DFT results

| compound | symmetry | system | functional | remark | result |
|---|---|---|---|---|---|
| 2H-copper aluminum dioxide | - | Ti incorporated on the Al sublattice, site fraction 1/18 | PBEsol+DMFT | - | maximum long-time d-shell magnetic moment in the paramagnetic phase 0.954 μ_B; max. d-shell μ_inst 1.338 μ_B |
| (100)-oriented Rb2CdF2Cl2 surface | I4/mmm | 11.4 Å thick | HSE | - | theoretical electronic band gap 5.01 eV |
| Ca4MgAg3 | P4/mmm | Au incorporated on the Ag sublattice (site 2 of 3), site fraction 1/12 | HSE | - | DOS within ~0.4 eV of EF 0.630 states/eV per atom |
| (100)-oriented Ca2MgPt2 surface | Immm | 6.4 Å thick | GGA-PBEsol | - | theoretical electronic band gap 0.00 eV |
| MgCd3S3Se | P3m1 | - | r²SCAN | - | theoretical minimum direct band gap 1.537 eV |
| IrPdCo2Si2 | P4mm | - | DFT-LDA | - | DOS within ~0.4 eV of EF 1.037 states/eV per atom; maximum site-projected spin moment 0.008 μ_B |
| Ta3Nb3As2P4 | Imm2 | - | r²SCAN | - | DOS within ~0.4 eV of EF 0.189 states/eV per atom |
| pyrite-type GeN2 | Pa-3 | (110) surface, 5.0 Å film | TPSS | - | electron work function 4.99 eV |
| (11-20)-oriented MgPb2S2Se surface | P3m1 | 10.1 Å thick | HSE | - | theoretical electronic band gap 1.48 eV |
| EuLaI4 | C2/c | Te incorporated on the I sublattice (site 2 of 2), site fraction 1/16 | GGA-PBEsol | - | net spin magnetic moment per cell 27.83 μ_B; maximum site-projected spin moment 6.943 μ_B |
| Fe4RhPd4 | I4/mmm | - | r²SCAN | - | V/N 13.8 Å3/atom |
| lutetium orthoniobate | C2/m | - | MACE-MPA-0 (machine-learned potential) | - | E_form -3.27 eV atom⁻¹ |
| Hf2TiSe2Te4 | - | neutral Hf-site vacancy in a sheet, supercell size: 27 atoms | r²SCAN | - | vertical distance between the top and bottom atoms 4.005 Å; mean radial displacement of the defect's first coordination shell (positive outward) 0.285 Å; maximum host-atom displacement Δr_max 1.192 Å |
| Sn2GeSi2 | C2/m | In incorporated on the Ge sublattice, site fraction 1/6 | rev-vdW-DF2 | - | theoretical HOMO-LUMO gap 0.000 eV |
| ScHfZn2 | P4/mmm | - | optB88-vdW | doubtful: it includes the strain energy of another functional's geometry | E_form -0.26 eV atom⁻¹ |
| Mg3Pb3P2TeO14 | P321 | Si substituting for P, 1 in 4 | r²SCAN | - | energy of substitution 1.61 eV |
| Cs2HfF4Cl2 | C2/m | Te incorporated on the Cl sublattice, site fraction 1/8 | HSE | - | theoretical widest gap in the density of states around EF 3.277 eV; theoretical HOMO-LUMO gap 1.406 eV; net spin magnetic moment per cell 1 μ_B; maximum site-projected spin moment 0.618 μ_B |
| Y4PdAg2Ga | R-3m | Cd incorporated on the Ga sublattice, site fraction 1/4 | HSE | - | DOS within ~0.4 eV of EF 0.528 states/eV per atom |
| La2OSe2 | Cmc21 | (110) surface, 12.0 Å film | HISS | - | CBM depth below vacuum 3.15 eV |
| RbKMnF6 | F-43m | - | HSE | - | E_form -2.80 eV atom⁻¹ |
| MoNiAs | P-62m | (10-10) surface, 10.3 Å film | HSE | - | DOS within ~0.2 eV of EF 0.493 states/eV per atom |
| CuIn2S2Se2 | C2 | As incorporated on the Se sublattice, site fraction 1/10 | r2SCAN+D3(BJ)-ATM | - | energy of substitution 1.09 eV |
| In2GaSb3 | C2/m | Sn incorporated on the Ga sublattice, site fraction 1/4 | DFT-LDA | - | DOS within ~0.4 eV of EF 0.389 states/eV per atom |
| SrCaPd4Sn2 | P-6m2 | Na incorporated on the Ca sublattice, site fraction 1/4 | r²SCAN | - | DOS within ~0.4 eV of EF 0.472 states/eV per atom |
| IrCo2Ga | F-43m | - | r²SCAN | - | DOS within ~0.2 eV of EF 0.820 states/eV per atom; mean magnitude of the group velocity on the Fermi surface 2.905 10⁵ m/s; spin polarisation near the Fermi level -60.89 %; maximum site-projected spin moment 2.009 μ_B |
| TiSn2TaS8 | - | neutral S-site vacancy (next to 1 Sn and 2 Ta) in a sheet, supercell size: 36 atoms | DFT-LDA | - | DOS within ~0.4 eV of EF 0.293 states/eV per atom |
| WMoS2Te2 | - | neutral W-site vacancy in a sheet, supercell size: 36 atoms | r²SCAN | - | theoretical HOMO-LUMO gap 0.159 eV |
| (001)-oriented NaFeGe2O6 surface | C2/c | 7.9 Å thick | r²SCAN | not the ground state | net magnetization 0.50 μB per atom |
| Y2ZrN3 | P-3m1 | - | DFT-LDA | doubtful: it includes the strain energy of another functional's geometry | E_form -2.15 eV atom⁻¹ |
| NaBa3RuO6 | R-3c | - | HSE | not the ground state | theoretical widest gap in the density of states around EF 2.490 eV; theoretical HOMO-LUMO gap 2.490 eV; maximum site-projected spin moment 1.853 μ_B |
| PdIn6 | P4/mmm | Sn incorporated on the In sublattice (site 1 of 3), site fraction 1/24 | PET-OMAD-S (machine-learned potential) | doubtful: it relaxed to a cell whose proportions differ from the given one's by over 8% | energy of substitution 0.11 eV |
| BaCuSn | P-6m2 | neutral Ba-site vacancy, supercell size: 24 atoms | r²SCAN | - | mean radial displacement of the defect's first coordination shell (positive outward) 0.029 Å; maximum host-atom displacement Δr_max 0.118 Å |